First-principles data

At the LAK ΔSCF on r2SCAN geometries level, an O atom (neighbours Ga at 1.88 Å (which has 4 O), Ga at 1.89 Å (5 O), Ga at 1.93 Å (5 O)) in low-density non-crystalline InGaZnO4 (mass density 5.53 g/cm³) (defect-free quenched configuration #7) (remark: not checked against measurements; a learned potential made the glass) shows an O 1s core-level shift (CLS) from the mean O binding energy in the pristine film of 0.45 eV.

According to HSE06 ΔSCF on r2SCAN+rVV10 geometries, an O atom (in a molecule with no bond to the surface; bonded to C; accepting 2 H bonds from O) of intact adsorbed HCOOH on (101) surface of α-cristobalite SiO2 with a single-silanol density of 4.9 nm⁻² (at a coverage of 0.61/nm²) (remark: not checked against measurements) has an O 1s core-level shift (CLS) from the line of O bound to C in gas-phase HCOOH of -0.17 eV.

At the PBEsol ΔSCF on r2SCAN+rVV10 geometries level, an O atom (in C8H8O2Ru; bonded to C, and to Hf of the surface) of the adsorbed product of the step Ru(chd)(CO)3 → Ru(chd)(CO)2* + CO (chd = 1,3-cyclohexadiene) on HfO2(-111) (monoclinic, hydroxylated, 2.3 terminal OH nm⁻² + 2.3 bridging OH nm⁻²) (at a coverage of 0.76/nm²) (remark: not checked against measurements; the product may have lower forms) shows a core-level O 1s binding-energy shift (relative to O bonded to C in gaseous Ru(chd)(CO)3) of -1.21 eV.

At the HSE06 ΔSCF on r2SCAN geometries level, C on O's site next to interstitial H in α-Al2O3 (R-3c) (charge +3, atom: O with 1 C at 1.47 Å and 3 Al at 1.85 to 2.23 Å, 1.5 Å from the defect) (remark: such values missed their lab check) shows an O 1s core-level binding energy shift from the defect-free crystal of 3.19 eV.